| Compound | Symmetry | Case | Theory | Result | experiment |
|---|---|---|---|---|---|
| ordered In<sub>0.5</sub>Ga<sub>0.5</sub>As | P3m1, #156 | - | PET-OMAD-S (machine-learned potential) | lattice thermal conductivity at room temperature, averaged over x, y and z 13.52 W m-1 K-1; lattice thermal conductivity κ<sub>⊥</sub> (normal to c) at room temperature 14.15 W m-1 K-1; κ<sub>L</sub> along the c axis at room temperature 12.28 W m-1 K-1; mean phonon thermal conductivity κ<sub>ph</sub> at room temperature, excluding phonon-isotope scattering 13.60 W m-1 K-1 | In0.5Ga0.5As (alloy, F-43m): thermal conductivity 0.05 W/(cm K) (polycrystal, lattice part, minimum of the alloy series) |
| SrAu<sub>2</sub>Sn<sub>2</sub> | I4/mmm, #139 | on the lattice of SrAu2Al2 | DFT-HSE06 | mean density of states in a window of roughly ±0.2 eV centred on E<sub>F</sub> 0.302 states/eV per atom | - |
| MgCd<sub>5</sub>S<sub>6</sub> | Cm, #8 | - | DFT-r2SCAN | volume per atom 24.9 Å³/atom | - |
| SnCuGe | F-43m, #216 | - | AM05 | formation enthalpy 0.06 eV per atom | - |
| CsNa<sub>2</sub>SbSe<sub>3</sub>S | Cm, #8 | - | r2SCAN+SOC | m<sub>e</sub>* 0.88 m₀ | - |
| GaSiO<sub>3</sub> | P-31m, #162 | - | MACE-MPA-0+D3(BJ) (machine-learned potential) | volume per atom 11.6 Å³/atom | - |
| GaAlN2 | P3m1 | - | TM | volume per atom 10.9 Å³/atom | - |
| Ti<sub>3</sub>Ge<sub>2</sub>Si<sub>4</sub> | C222, #21 | - | DFT-r2SCAN | formation enthalpy -0.45 eV per atom | - |
| Al<sub>8</sub>P<sub>4</sub>As<sub>3</sub>Sb | P3m1, #156 | - | r2SCAN-L | hole effective mass (harmonic mean over directions) 0.313 m₀ | - |
| In<sub>5</sub>NP<sub>2</sub>As<sub>2</sub> | R3m, #160 | - | DFT-PBEsol | formation enthalpy -0.03 eV per atom | - |
| AlB<sub>2</sub>N<sub>3</sub> | Imm2, #44 | -0.5% uniaxial strain along [010] | DFT-HSE06 | computed energy band gap 4.49 eV | - |
| ordered Ge<sub>0.125</sub>Si<sub>0.875</sub> | Cm, #8 | -1.6% biaxial strain in the (001) plane | GW (G₀W₀@r2SCAN) | computed lowest direct band-gap energy E<sub>dir</sub> 1.565 eV | - |